Compound, Symmetry, Case, Theory, Result, observed
SrS3 (strontium trisulfide), Aea2, -, PBEsol, hole mass (harmonic mean over directions) 0.658 m_e, -
ordered Cd0.8Zn0.2S0.2Te0.8, R3m, -, HSE06, calculated band gap 1.17 eV, -
NbOs3, Pm-3m, -, HSE06, volume 14.7 Å³ per atom, -
YNiS3, Pnma, -, PBEsol+DMFT, largest lasting moment of a d shell in the paramagnet 0.116 μB; largest instantaneous moment of a d shell 1.012 μB; mass enhancement of the quasiparticles 1.174, -
Ge2HfZrO6, Pm, -, HSE06, formation energy -2.58 eV per atom, -
HfMn2Ni9, I4/mmm, "I4/mmm-ordered, unlike-pair fraction 56%", PBEsol, density of states within about 0.4 eV of the Fermi level 0.976 states/eV per atom; spin polarisation near the Fermi level 15.66 %; largest spin moment on one atom 3.153 μB; energy relative to the P4/mmm order 4.672 meV/atom, -
CuHg2AlSe4, Cm, "ε_[001] = +1%, uniaxial", r2SCAN, lattice constant a 15.45 Å; lattice constant b 4.098 Å; lattice constant c 7.214 Å; density 6.571 g/cm³; mean distance to the nearest neighbour 2.458 Å; shortest distance from Cu to its first shell of neighbours 2.379 Å, -
CdSnAs2 (cadmium tin arsenide), Ama2, -, WC, formation energy -0.06 eV per atom, CdSnAs2 (I-42d): formation enthalpy = -0.157 eV/atom